At the r2SCAN with half a core hole level, an O atom (neighbours Ga at 1.85 Å (which has 4 O), Ga at 1.90 Å (5 O), Ga at 2.05 Å (5 O)) in amorphous multicomponent oxide with In, Ga and Zn cations in a mole ratio of 1:2:1 (pristine structure from quench run 8, 1 eV line broadening, absolute energy scale set by the measured peak of ZnO) (remark: such values missed their lab check; a learned potential made the glass) shows an onset of the O K-edge absorption (where the cross-section reaches 0.25 Mb) of 532.51 eV, a centroid of the O K-edge absorption (over 528 to 548 eV) of 539.05 eV, a peak energy of the O K-edge absorption (1st of 3 peaks) of 535.6 eV, a peak energy of the O K-edge absorption (2nd of 3 peaks) of 538.8 eV and a peak energy of the O K-edge absorption (3rd of 3 peaks) of 542.3 eV. At the DD-PBE0 on HSE06 geometries level, an oxygen dopant on a phosphorus site neighboring an oxygen dopant on a phosphorus site in zincblende indium(III) phosphide (space group No. 216) (charge +1, spin 1/2, about Cs symmetry, nucleus: P with 4 In at 2.56 Å, 6.53 Å from the atom with the most spin, mean of 2 alike) (remark: this charge is never the stable one) shows a net spin on the atom (in its Voronoi cell) of 0.012 electrons. At the TASK on r2SCAN geometries level, Ge-doped BP (F-43m, 3.12% of P sites substituted, 1.3×10²¹ cm⁻³) (periodically doped with neutral impurities, r2SCAN cell parameters from before doping, excluding SOC) (remark: not checked against measurements) shows a Fermi level below the valence band edge of 0.378 eV and a Fermi level below the conduction band edge of 1.741 eV. At the optB88-vdW on rev-vdW-DF2 geometries level, an ordered monolayer of the aminosilane C6H17NSi (O-H* + R-SiMe2(NMe2) → O-SiMe2R* + HNMe2, R = ethyl) on 4H-SiC(0001), with one OH on each top Si atom (3.05 molecules per nm², 1 per cell) (remark: this kind of calculation missed its lab check; on the hexagonally stacked one of this polytype's two terraces; such changes were mostly too negative; the uncoated slab has two close forms, which differ in work function) shows a change in work function on coating (the step in the vacuum level, with no band bending) of -0.09 eV. According to r2SCAN with semicore states, a Ga atom (bonded to 4 O at 1.81 to 1.88 Å) in amorphous multicomponent oxide with In, Ga and Zn cations in a mole ratio of 2:1:2 (defect-free, melt-quenched sample 5) (remark: such values missed their lab check; a learned potential made the glass) has a quadrupole coupling C_Q of ⁷¹Ga of -16.1 MHz. According to HSE06, a beryllium dopant on a gallium site neighboring a magnesium dopant on a gallium site in monoclinic gallium(III) oxide (charge -1, spin 1/2, on the Ga site with 4 O at a mean 1.84 Å and the Ga site with 6 O at a mean 2.00 Å, about C1 symmetry, nucleus: Be with 4 O at 1.63 to 1.73 Å, part of the defect, 1.73 Å from the atom with the most spin) has a net p spin on the atom (in its PAW sphere) of -0.007 electrons. According to rev-vdW-DF2, the reaction Ni(CH2CHCH2)(Cp)* → Ni(CH2CHCH2)* + (Cp)* on Si-terminated NiSi2(111) precovered with 5.2 I per nm² (supercell area of 1.15 nm²) (remark: this method missed its lab check on clean surfaces' barriers; any barrier to entering the layer is left out; DFT didn't follow the whole path) has an energy of the transition state relative to the gas-phase reactant of -0.02 eV. At the rev-vdW-DF2 level, a lone nitrogen adatom on monolayer MoSe2 (remark: the same calculation in r2SCAN+rVV10 missed its lab check on barriers; the adatom is metastable, as it's lower once it enters or rearranges the surface; it may sink or react before it hops) shows a hopping diffusion barrier in the easiest direction of 1.614 eV. According to r2SCAN+rVV10, an N atom (bonded to 2 C and Hf; one of 2 alike) of intact adsorbed Hf(NMe2)4 on bare monoclinic-phase HfO2 (001) substrate (areal coverage of 0.95 per square nanometer) (remark: the surface is metastable, as it has a lower form; partly dissociated, with a bond stretched by over 18%; includes a rearrangement of the slab) has a shortest bond length N-C of 1.45 Å, a longest bond length N-C of 1.46 Å, a bond length N-Hf of 2.07 Å and a height above the adsorbate-free surface's top heavy atom of 2.8 Å. According to r2SCAN on HSE06 geometries, a carbon dopant on an aluminum site neighboring a hafnium dopant on an aluminum site in corundum (aluminum oxide) (charge +1, spin 1/2, about C3 symmetry, nucleus: Hf with 6 O at 1.99 to 2.08 Å, part of the defect, 3.09 Å from the atom with the most spin) (remark: this charge is never the stable one) has a net spin on the atom (in its Voronoi cell) of 0.004 electrons. At the PBEsol on r2SCAN geometries level, an antimony dopant on a titanium site in orthorhombic titanium monosilicide (TiSi) (space group No. 62) (remark: not checked against measurements) shows a solution energy (against bulk Sb and bulk Ti) of 4.90 eV. According to r2SCAN ΔSCF on r2SCAN+rVV10 geometries, a surface O atom (bonded to H and 2 La, and to Si of the adsorbate; donating an H bond to Cl; 0.3 Å above the adsorbate-free surface's top heavy atom; one of 2 alike) beside reacted SiH2Cl2 (split into SiH2 (on O) and 2 × Cl (on La)) on (0001)-oriented hexagonal La2O3 with a hydroxylated surface carrying 10.0 OH sites per nm² (areal coverage of 0.83 per square nanometer) (remark: its lab check passed, but had no case like this; one of several forms of this termination; the surface is metastable, as it has a lower form; other products may be lower; a little less sure, as it converged slowly) has a core-level O 1s binding energy (from the vacuum level of the adsorbate-free surface, calibrated to one measured line) of 536.55 eV. At the HSE06 level, a tellurium dopant on a selenium site in cubic ordered Mg0.125Zn0.875Se (space group No. 216) (ordered alloy, 16e, Zn×4 at 2.47 Å on average) shows an only stable charge of 0.00 e. According to optB88-vdW//rev-vdW-DF2, the reaction MoHCp(CO)3* → MoCp(CO)3* + H* on Mo(110) precovered with 1.7 (Cp) per nm² (supercell area of 1.75 nm²) (remark: the same calculation in rev-vdW-DF2 missed its lab check on clean surfaces' barriers) has an energy of the transition state relative to the gas-phase reactant of -5.43 eV. According to r2SCAN, a free-standing 0.63 nm diameter [100] nanowire of tetragonal ditantalum silicide (Ta2Si) (space group No. 140) (12-atom Ta8Si4 repeat unit) has a share of the bulk's bonds lost in the ideal cut (bonds of up to 3.16 Å) of 42 % and a share of undercoordinated atoms in the ideal cut of 92 %. At the PBEsol on r2SCAN geometries level, dissolved Os in cubic nickel monoaluminide (NiAl) (space group No. 221) (Δμi ≤ 0 and vacancy E_f ≥ 0 as the only bounds on the rich limits, no limits from other compounds) (remark: the same calculation in r2SCAN missed its lab check; this route is in doubt) shows an equilibrium activation energy of diffusion by Al vacancies, from its most stable site (Ni-rich) of 3.22 eV and an equilibrium activation energy of diffusion by Al vacancies, from its most stable site (Al-rich) of 6.57 eV. According to ωB97M-V/SMD//B3LYP-D4, aqueous Si-Br bond hydrolysis in the halogen-etched Si model cluster Si(SiH3)3-Br (no further explicit waters, etchant at 1 mol/L, direct path with no adduct) (remark: this method missed its lab check; the change with temperature is unreliable; rough, as its top isn't a saddle) has a Gibbs energy barrier at 80 °C (largest rise from the reactants or any minimum reached first) of 108.0 kJ/mol, a log10 of the Eyring rate per bond in s⁻¹ (80 °C, in pure water) of -3.1, a Gibbs energy barrier at 160 °C (largest rise from the reactants or any minimum reached first) of 114.6 kJ/mol and a log10 of the Eyring rate per bond in s⁻¹ (160 °C, in pure water) of -0.9. At the r2SCAN+rVV10 level, the band of the antisymmetric Si-N stretch of N bonded to Hf and three Si (the higher in wavenumber of 2 such; 2 modes per cell) at the reacting site after the step N-H* + HfCl4 → N-HfCl3* + HCl on amorphous Si3N4 slab bearing 4.3 NH2 and 4.3 NH per square nanometer of surface (1.2 nm² surface cell) (remark: such values missed their lab check in r2SCAN+rVV10; one small patch, and a learned potential made the glass; the product may have lower forms) shows a harmonic wavenumber (intensity-weighted mean) of 874 cm-1. According to r2SCAN ΔSCF on r2SCAN+rVV10 geometries, a C atom (in C2H3O2; bonded to 3 H and C) of reacted acetic acid (split into C2H3O2 (on Zr) and H (on O)) on surface-hydroxylated m-ZrO2(001) (7.5 OH_br/nm²) (areal coverage of 0.93 per square nanometer) (remark: its lab check passed, but had no case like this; other products may be lower) has a core-level C 1s binding energy (from the vacuum level of the adsorbate-free surface, calibrated to one measured line) of 290.08 eV. According to transition-state theory on r2SCAN+rVV10, one Bi adatom on H/Si(100)-(2×1) with H–Si–Si–H dimers (remark: this method missed its lab check on barriers; it may desorb before it hops; the search for paths was incomplete; a lower route may have been missed; the prefactor is assumed, and may be tenfold off) has a rate per path of hopping in the easiest direction (25 °C) of 4.4e-19 s⁻¹, a rate per path of hopping in the easiest direction (100 °C) of 1e-12 s⁻¹, a rate per path of hopping in the easiest direction (250 °C) of 1.9e-05 s⁻¹ and a rate per path of hopping in the easiest direction (400 °C) of 0.22 s⁻¹. According to PBEsol ΔSCF on HSE06 geometries, a Ge atom (bonded to 3 Si at 2.40 to 2.48 Å; 2.0 Å from the defect's centre; 7.4 Å into the Si0.75Ge0.25 from the Si0.75Ge0.25/SiO2 interface at the channel's lower face) at a Si vacancy (charge -1; spin moment 1 μB; 7.3 Å into the Si0.75Ge0.25 from the Si0.75Ge0.25/SiO2 interface at the channel's upper face) in a stack of HfO2/SiO2 gate stack on Si0.75Ge0.25(001) biaxially strained to Si (remark: atoms' shifts narrowly missed their lab check; one small model of the interface; the alloy is an ordered stand-in) has an initial-state part of the Ge 2p shift (relative to the same atom without the defect) of -0.62 eV and a final-state (screening) part of the Ge 2p shift (relative to the same atom without the defect) of -0.20 eV. At the rev-vdW-DF2//r2SCAN+rVV10 level, the etch step (*O)3SiF + Cl(g) → (*O)2SiClF + *O• (Cl• breaking the Si-O back bond, from the Si side) on F-covered amorphous SiO2 (4.1 F atoms/nm²) (starting geometry around one Si atom: Si-F bond of 1.56 Å, Si-O bonds of 1.61, 1.62 and 1.63 Å, in a cell of 1.45 nm²) (remark: r2SCAN+rVV10 missed its lab check on barriers; one patch of a glass that a learned potential made; one site of one small amorphous model; semilocal DFT tends to lower or remove radicals' barriers; the surface is metastable, as it has a lower form) shows an activation barrier (from the adsorbed state) of 1.02 eV, a reverse barrier of 0.25 eV and an overall barrier (largest rise from any state to a later one) of 1.02 eV. According to r2SCAN, an indium dopant on a titanium site in hexagonal AlTi2N (space group No. 194) has a Bader charge of In of -0.32 e, a magnetic moment of In of 0 μB, a relaxation volume of 7.0 Å³, a shortest In-N distance of 2.51 Å, a shortest In-Al distance of 2.69 Å and a shortest In-Ti distance of 3.02 Å. At the harmonic transition-state theory on optB88-vdW//rev-vdW-DF2 level, the reaction Hf(N(CH3)2)3(NH2)* + H* → Hf(N(CH3)2)2(NH2)* + HN(CH3)2* on Hf/N-terminated HfN(100) (remark: the same calculation in rev-vdW-DF2 missed its lab check on barriers; a much lower path may exist) shows a log10 of the forward rate constant in s⁻¹ (200 °C, per site at unit coverages) of -13.7, a log10 of the forward rate constant in s⁻¹ (300 °C, per site at unit coverages) of -9.0, a log10 of the forward rate constant in s⁻¹ (400 °C, per site at unit coverages) of -5.7 and a log10 of the backward rate constant in s⁻¹ (300 °C, per site at unit coverages) of 3.1. At the RPBE//r2SCAN+rVV10 level, the reaction OH(surface) + HF(g) → F(surface) + H2O(g) on GaN(10-10) with one OH on each top Ga and one H on each top N, after 2.0 OH per nm² are replaced by F (0.99 nm² supercell) (remark: not checked against measurements) shows a mean reaction energy (from zero up to this coverage) of -0.33 eV and a mean reaction energy (from 1.0 per nm² up to this coverage) of -0.34 eV. According to rev-vdW-DF2, COOH adsorbed on Ru(0001) already carrying 2.9 PF3 adsorbates per square nanometre (supercell area of 1.02 nm²) (remark: this method missed its lab check on clean surfaces) has a formation energy (against H2O(g), CH4(g) and H2(g)) of 0.98 eV and a change in adsorption energy from the clean surface (positive if weaker) of -0.03 eV. According to transition-state theory on PBEsol with r2SCAN+rVV10's prefactor, an isolated Au adatom at a close-packed step of the Au(100) surface (remark: the same calculation in r2SCAN+rVV10 missed its lab check on barriers) has a rate per path of hopping along the step's foot (25 °C) of 22000 s⁻¹, a rate per path of hopping along the step's foot (100 °C) of 920000 s⁻¹, a rate per path of hopping along the step's foot (250 °C) of 6.5e+07 s⁻¹ and a rate per path of hopping along the step's foot (400 °C) of 6.9e+08 s⁻¹. At the RPBE on rescaled PBEsol geometries level, adsorbed atomic C on the (110) surface of RuAl (space group Pm-3m) (unreconstructed, with the step along [1-11], on the vicinal (5 4 -1) surface with terraces 10.9 Å wide, one C per 10.3 Å of step) (remark: the same calculation in r2SCAN+rVV10 missed its lab check) shows a binding energy to the step (from its best terrace site to its best step site, positive if it gathers at steps) of 0.57 eV, a change in the step energy per length (on moving the C from the terrace to the step) of -54 meV/Å, a log10 of the ratio of its best step site's occupancy to its best terrace site's (dilute Boltzmann estimate at 25 °C) of 9.6, a log10 of the ratio of its best step site's occupancy to its best terrace site's (dilute Boltzmann estimate at 200 °C) of 6.1 and a log10 of the ratio of its best step site's occupancy to its best terrace site's (dilute Boltzmann estimate at 400 °C) of 4.3. According to HSE06, a manganese dopant on a germanium site in argutite (germania) (charge -1, spin 2, about D2h symmetry, nucleus: Ge with 6 O at 1.87 to 1.93 Å, 3.41 Å from the atom with the most spin, mean of 4 alike) has a quadrupole coupling eQVzz/h of ⁷³Ge of 13.6 MHz, a field-gradient asymmetry η of 0.11, a net spin on the atom (in its Voronoi cell) of 0.002 electrons, a net s spin on the atom (in its PAW sphere) of 0.001 electrons and a net p spin on the atom (in its PAW sphere) of 0.001 electrons. According to HSE06, substitutional C on an O site near the amorphous Al2O3/amorphous In3GaZn2O8 interface (0.3 Å into the a-Al2O3 from interface 1) (remark: one site in one model; one charge is only metastable; includes a wider rearrangement of the stack; an unsure charge correction; this method missed its lab check) has a transition level above valence band of amorphous In3GaZn2O8 (+6/+4) of 2.69 eV. At the r2SCAN ΔSCF level, the nearest metal to an H on metal at an O vacancy holding two H (charge +2) in amorphous In-Zn mixed oxide with a molar In-to-Zn ratio of 1:2 (remark: not checked against measurements; a learned potential made the glass) shows a scatter (1σ) of the core-level Zn 2p binding-energy shift (over 6 sites where that is Zn) of 0.12 eV. According to r2SCAN ΔSCF on r2SCAN+rVV10 geometries, an O atom (bonded to C and Ti) of intact adsorbed Ti(OMe)4 on clean (010)-oriented NiSi surface (Pnma convention, b shorter than a and c) (areal coverage of 0.89 per square nanometer) (remark: not checked against measurements; the thin slab distorts; the surface is metastable, as it has a lower form; partly dissociated, with a bond stretched by over 18%) has a core-level O 1s binding-energy shift (relative to O bonded to C and Ti in gaseous Ti(OMe)4, after adding the adsorbate-free surface's work function) of -0.29 eV, an initial-state part of the O 1s shift (relative to O bonded to C and Ti in gaseous Ti(OMe)4, after adding the adsorbate-free surface's work function) of 1.96 eV and a final-state (screening) part of the O 1s shift (relative to O bonded to C and Ti in gaseous Ti(OMe)4, after adding the adsorbate-free surface's work function) of -2.25 eV.